Mo (Im-3m) by PET-OMat-S (machine-learned potential) -> aggregate compressional wave velocity V_P 6.243 km/s, aggregate shear-wave velocity V_S 3.305 km/s, Θ_D (elastic) 438.4 K [experiment: longitudinal speed of sound 6.451 km/s (298 K, quasi-isotropic), transverse speed of sound 3.4 km/s (293 K), Debye temperature 450 K (low-temperature value)]